DFT-r2SCAN predicts that orthorhombic W₃CoB₄ in Pmm2 has a plasma frequency of 4.11 eV, a square root of the mean-square Fermi velocity of 4.24 ×10⁵ m/s, a bulk resistivity × electron mean free path of 13.2 ×10⁻¹⁶ Ω m², a smallest intraband plasma frequency of 2.97 eV, a maximum plasma energy ħω_p of 5.36 eV and a product of bulk resistivity and mean free path (ρ0λ) along the optimal axis of 7.87 ×10⁻¹⁶ Ω m².

DFT-r2SCAN predicts that InB3O6 in C2 has a 2p-projected electron count per O site in the occupied bands of 4.9 and a barycentre of the filled part of the O 2p band referenced to the valence band edge Ev of -2.81 eV.